First-principles data

We ran PBE on CsTe2O6 [R-3m] and found that its D_calc is 5.45 g/cc, its ΔE vs. competing phases is -88 meV atom⁻¹ and its atomization energy per atom is 3.84 eV/atom.

We ran r²SCAN on half-Heusler TaIrSn and found that its D_calc is 13.76 g/cc, its ΔE vs. competing phases is -181 meV atom⁻¹ and its atomization energy per atom is 6.69 eV/atom.

When LiSrAuGe [F-43m] is calculated with PBE, the D_calc is 7.08 g/cc, the ΔE vs. competing phases is 188 meV atom⁻¹, the atomization energy per atom is 2.92 eV/atom and the electronic DOS g(EF) is 0.117 per eV per atom.

When Sc2Ni [I4/mcm] is calculated with PBE, the D_calc is 4.28 g/cc, the ΔE vs. competing phases is 61 meV atom⁻¹, the atomization energy per atom is 4.64 eV/atom and the electronic DOS g(EF) is 1.91 per eV per atom.